Computed values

orthorhombic Hf2SnO6 (space group Pbcn), gap: HSE06 by r2SCAN with the gap of HSE06, with independent particles -> largest principal value of the long-wavelength refractive index n∞ 2.02, E0 (Wemple-DiDomenico model) 10.5 eV
orthorhombic C (space group Immm) by r2SCAN+rVV10 with the gap of HSE06, with independent particles -> largest principal value of the long-wavelength refractive index n∞ 2.59, E0 (Wemple-DiDomenico model) 3.9 eV
LiInTi2O6 (space group Pmc21) by r2SCAN with the gap of HSE06, with independent particles -> largest principal value of the long-wavelength refractive index n∞ 2.22, E0 (Wemple-DiDomenico model) 7.8 eV
ZrSiO4 (space group I41/amd) by r2SCAN with the gap of HSE06, with independent particles -> largest principal value of the long-wavelength refractive index n∞ 1.93, E0 (Wemple-DiDomenico model) 11.2 eV
GaAlTeO6 (space group P42nm), gap: G0W0 by r2SCAN with the gap of G₀W₀@r2SCAN, with independent particles -> largest principal value of the long-wavelength refractive index n∞ 1.89, E0 (Wemple-DiDomenico model) 12.2 eV
ilmenite ZnSnO3 by r2SCAN with the gap of HSE06, with independent particles -> largest principal value of the long-wavelength refractive index n∞ 1.97, E0 (Wemple-DiDomenico model) 9.4 eV
orthorhombic ThHfSnO6 (space group Pna2_1), gap: HSE06 by r2SCAN with the gap of HSE06, with independent particles -> largest principal value of the long-wavelength refractive index n∞ 2.01, E0 (Wemple-DiDomenico model) 10.2 eV
orthorhombic Hf4TiSn3O16 (space group Immm) by r2SCAN with the gap of HSE06, with independent particles -> largest principal value of the long-wavelength refractive index n∞ 2.10, E0 (Wemple-DiDomenico model) 9.3 eV
monoclinic LuScAl2O6 (space group P2_1/m) by r2SCAN with the gap of HSE06, with independent particles -> largest principal value of the long-wavelength refractive index n∞ 1.94, E0 (Wemple-DiDomenico model) 11.5 eV
triclinic Ba5Ti2N6 (space group P-1) by r2SCAN with the gap of HSE06, with independent particles -> largest principal value of the long-wavelength refractive index n∞ 2.55, E0 (Wemple-DiDomenico model) 5.4 eV
monoclinic CaThNb2O8 (space group C2) by r2SCAN with the gap of HSE06, with independent particles -> largest principal value of the long-wavelength refractive index n∞ 2.14, E0 (Wemple-DiDomenico model) 9.0 eV
double perovskite Sr2AlTaO6, gap: own by r2SCAN, with independent particles -> largest principal value of the long-wavelength refractive index n∞ 2.05, E0 (Wemple-DiDomenico model) 8.5 eV
orthorhombic SrSn2O5 (space group Cmcm) by r2SCAN with the gap of HSE06, with independent particles -> largest principal value of the long-wavelength refractive index n∞ 1.91, E0 (Wemple-DiDomenico model) 10.0 eV
monoclinic Ca3Lu2Ta2Mo3O20 (space group C2/c) by r2SCAN with the gap of HSE06, with independent particles -> largest principal value of the long-wavelength refractive index n∞ 2.07, E0 (Wemple-DiDomenico model) 9.1 eV